First-principles data

At the r²SCAN+rVV10 level, ZnBeGe2N4 (space group Pc, no. 7) shows a shear modulus of 126 GPa and a Young's modulus of 311 GPa.